Simulation summary

r2SCAN+rVV10 gives Cs2Li2PuTe4 (C2/m) an average net Bader charge per Cs atom of 0.76 e, an average net Bader charge per Li atom of 0.87 e, an average net Bader charge per Pu atom of 1.65 e and an average net Bader charge per Te atom of -1.23 e. r2SCAN meta-GGA predicts that Sc10Ge3Sb3 (P-62m) has an average net Bader charge per Sc atom of 1.30 e, an average net Bader charge per Ge atom of -2.24 e and an average net Bader charge per Sb atom of -2.09 e. r2SCAN meta-GGA gives Mg2RhAu5 (Pbam) an average net Bader charge per Mg atom of 1.64 e, an average net Bader charge per Rh atom of -0.46 e and an average net Bader charge per Au atom of -0.56 e. r2SCAN meta-GGA gives NaSrRhH6 (F-43m) an average net Bader charge per Na atom of 0.86 e, an average net Bader charge per Sr atom of 1.54 e, an average net Bader charge per Rh atom of 0.04 e and an average net Bader charge per H atom of -0.41 e.